Calculated properties

- interfacial Si vacancy (V_Si) at SiO2/Si(001), model 3, d = 4.8 Å into Si from interface 2, 4 bonded Si neighbours: HISS (remark: one site in one model; one charge is only metastable; a nearby site is lower; a lower state of another sort isn't counted; not converged with the cell's size; the same calculation in HSE06 missed its lab check) transition level above valence band of Si (+2/+1) -0.14 eV
- a Si vacancy near the interface of Si3N4 on Si(001), 2.5 Å into the Si from interface 2, at a site bonded to 4 Si: TASK (remark: one site in one model; includes a wider rearrangement of the stack; not converged with the cell's size; the same calculation in HSE06 missed its lab check) transition level above valence band of Si (0/-1) 0.94 eV